Calculated properties

When the (0001) surface of ScInO3 in R-3 (14.4 Å film) is calculated with PBEsol, the VBM depth below vacuum is 6.27 eV.
When an isolated sheet of antimony trisulfide in C2/m (2 monolayers) is calculated with PBE+D3(BJ), the VBM depth below vacuum is 5.85 eV.
We ran PBE on Al1 As5 In4 (0 1 0) in Cm (thickness t = 8.6 Å) and found that its VBM depth below vacuum is 5.00 eV.
We ran r²SCAN on a sheet of Sc4SeTe4S and found that its VBM depth below vacuum is 5.47 eV.
We ran PBEsol+U on a (010) film of Cd2SnO4 (about 10 Å thick, with Mg for the outermost Cd) and found that its VBM depth below vacuum is 6.52 eV.
We ran vdW-DF-C09 on In2 N5 Sc3 (1 1 0) in I4/mmm (thickness t = 4.5 Å) and found that its VBM depth below vacuum is 4.03 eV.
When C1 Cl2 N2 Sr2 (0 1 0) in C2/m (thickness t = 10.6 Å) is calculated with r2SCAN+D4, the VBM depth below vacuum is 4.83 eV.
We ran LDA on a sheet of HfZrSSe3 in Pm (2 layers) (remark: doubtful) and found that its VBM depth below vacuum is 5.83 eV.